First-principles data

| compound | space group | theory | absorption cross section per unit volume of a small sphere in water from 400 to 700 nm [μm²/μm³] | absorption cross section per unit volume of a small sphere in water from 700 to 1350 nm [μm²/μm³] |
|---|---|---|---|---|
| MoVTi2 | Fm-3m | DFT-r2SCAN | 12 | 4.9 |
| Ni3LaB | Imma | DFT-r2SCAN | 17 | 4.3 |
| GaPt2YGe | P4/nmm | DFT-r2SCAN | 22 | 5.1 |
| Sn5Ba4Ge2 | P2/m | DFT-r2SCAN | 15 | 7.9 |
| NbTa4Hf | P-3m1 | DFT-r2SCAN | 21 | 2.7 |
| Zn3PtSr2Ge4 | P-4m2 | DFT-r2SCAN | 18 | 6.5 |
| CrMoWV | F-43m | DFT-r2SCAN | 8.8 | 3.8 |
| Zn3NiLa3 | Imm2 | DFT-r2SCAN | 21 | 4.8 |
| AlIrCeH2 | P63/mmc | DFT-r2SCAN | 20 | 8.7 |
| BiSrO3 | R-3 | DFT-r2SCAN | 4.2 | 6.0 |
| In3Ag3Sr | Pmmn | DFT-r2SCAN | 18 | 3.6 |
| Al2Au2Nd | P4/nmm | DFT-r2SCAN | 22 | 5.7 |
| Zn2Mg4Y | P42/mnm | DFT-r2SCAN | 17 | 3.4 |
| Sr2AgAuP2 | P-6m2 | DFT-r2SCAN | 8.8 | 1.8 |
| tantalum phosphide | P-6m2 | DFT-r2SCAN | 9.9 | 3.0 |
| WNbTaTi | F-43m | DFT-r2SCAN | 14 | 5.5 |
| GaZn2NiLa | Imm2 | DFT-r2SCAN | 20 | 5.1 |
| In3Rh2Ti2Zr | Amm2 | DFT-r2SCAN | 13 | 4.0 |
| BiPd4Ba2As3 | P-4m2 | DFT-r2SCAN | 27 | 7.1 |
| Al2GaLa2 | C2/m | DFT-r2SCAN | 17 | 6.1 |
| Sn2ZnPdCa | I-4m2 | DFT-r2SCAN | 15 | 9.3 |
| Au5BaGe2 | Immm | DFT-r2SCAN | 18 | 6.3 |
| RuLa5Te4 | I4/m | r²SCAN+rVV10 | 8.3 | 5.7 |
| Al4GaAg | P21/m | DFT-r2SCAN | 4.8 | 1.1 |